Formula & Case & Theory & Remark & Result \\
\hline
amorphous In-Ga-Zn oxide (In:Ga:Zn = 10:1:1) & O atom (bonded to 4 In; 3.87 Å from the defect) at an O vacancy holding two H (charge +2; as one H on metal and a hydroxyl; the missing O was bonded to 3 In and 1 Zn; nearest metals In at 1.9 Å, In at 2.3 Å, Zn at 2.6 Å, In at 2.8 Å and In at 3.4 Å) & r²SCAN & not checked against measurements; a learned potential made the glass; without the cell's charged background, about 0.2 eV higher per unit of positive charge; with the core hole its sign may differ & O 1s XPS binding energy shift (initial-state approximation) referenced to the mean of all O sites in the defect-free film 0.28 eV; O 1s binding energy shift in the initial-state approximation, relative to the same atom without the defect 0.23 eV \\
wurtzite AlN with Hf on 2.08% of the cation sites and C on 2.08% of the anion sites & stress-free, one quasi-random Al47HfCN47 cell, single domain & HSE06 & not checked against measurements & e33 1.75 C/m²; e31 -0.64 C/m²; e15 -0.30 C/m²; effective e31 of a clamped film -1.17 C/m² \\